Simulation summary

## AgTi₅Ca (P2₁/m)
r2SCAN results
magnetic moment: 0.0 μB per atom

## MgFeAg2 (I4/mmm)
r2SCAN results
magnetic moment: 0.7 μB per atom